{"compound": "SrMg5Pt2 intermetallic", "space_group": "Immm, No. 71", "method": "r2SCAN", "electrons per atom (filled shells, Pt 5d)": 9.6, "band centre from the Fermi level (filled shells, Pt 5d) [eV]": -3.34}
{"compound": "Y2Cu12Al5 intermetallic", "space_group": "R-3m, No. 166", "method": "r2SCAN", "interband ε2 (0.5 eV)": 137, "interband ε2 (0.75 eV)": 81, "interband ε2 (1 eV)": 50, "interband ε2 (1.25 eV)": 32, "interband ε2 (1.5 eV)": 18, "interband ε2 (2 eV)": 12}
{"compound": "SnAs2O4", "space_group": "P21/c, No. 14", "method": "r2SCAN", "energy of formation [eV/atom]": -1.31}
{"compound": "TiMo5Al2 intermetallic", "space_group": "P-4m2, No. 115", "method": "r2SCAN", "volume [Å³/atom]": 15.2}
{"compound": "BaZrF6", "space_group": "P21/c", "method": "r2SCAN", "distance to the next valence band [eV]": 0.00}
{"compound": "CuSiF6·4H2O", "space_group": "P21/c", "method": "r²SCAN+rVV10", "elastic constant (C44) [GPa]": 13.7, "elastic constant (C55) [GPa]": 31.4, "elastic constant (C66) [GPa]": 19.6, "elastic constant (C15) [GPa]": -15.0, "elastic constant (C25) [GPa]": -3.5, "elastic constant (C35) [GPa]": -12.5}
{"compound": "Ra2NdCu2NbO8", "space_group": "P4/mmm", "method": "r²SCAN shifted to the HSE06 gap", "refractive index at long wavelengths": 2.29, "electronic permittivity": 5.23, "refractive index at 589 nm": 2.46, "birefringence at long wavelengths": 0.293, "birefringence at 589 nm": 0.452, "onset of direct absorption at 1 per μm [eV]": 3.00}
{"compound": "CoPaF6 (cobalt protactinium fluoride)", "space_group": "R-3, No. 148", "method": "r²SCAN+U", "sizes of spin moments (with spin-orbit coupling, Co) [μB]": 2.65, "sizes of spin moments (with spin-orbit coupling, Pa) [μB]": 0.76, "net spin moment (with spin-orbit coupling) [μB per formula unit]": 3.94}
{"compound": "WNi3", "space_group": "Pmmn", "method": "r2SCAN", "plasma frequency [eV]": 3.89, "rms Fermi velocity [×10⁵ m/s]": 3.24, "resistivity times mean free path [×10⁻¹⁶ Ω m²]": 11.4, "lowest plasma frequency [eV]": 2.72, "highest plasma frequency [eV]": 5.39, "resistivity times mean free path along best axis [×10⁻¹⁶ Ω m²]": 6.00}
{"compound": "Sr3Ca2Au2", "space_group": "C2/m", "method": "r2SCAN", "theoretical band gap [eV]": 0.00}
{"compound": "Ag2BeCl4 (silver beryllium chloride)", "space_group": "I-42m, No. 121", "method": "HSE06", "theoretical band gap [eV]": 3.72}
{"compound": "K2NpO6", "space_group": "C2/m, No. 12", "method": "r2SCAN", "net spin moment (with spin-orbit coupling) [μB per formula unit]": 1.00}
{"compound": "V2Mo8Al intermetallic", "space_group": "C2/m, No. 12", "method": "r2SCAN", "theoretical band gap [eV]": 0.00}
{"compound": "RbCaCrCl6 (rubidium calcium chromium chloride)", "space_group": "P-31c, No. 163", "method": "r²SCAN+U+rVV10", "mean Bader basin volume (Rb) [Å³]": 28.6, "mean Bader basin volume (Ca) [Å³]": 13.2, "mean Bader basin volume (Cr) [Å³]": 9.2, "mean Bader basin volume (Cl) [Å³]": 33.1}
{"compound": "Ba2PdAu4Ga3 intermetallic", "space_group": "P-4m2, No. 115", "method": "r2SCAN", "energy of formation [eV/atom]": -0.59}
{"compound": "copper(I) sulfate (Cu2SO4)", "space_group": "C2/c, No. 15", "method": "r2SCAN", "quadrupole coupling size (S) [MHz]": 1.34, "highest NQR line (S) [MHz]": 0.680}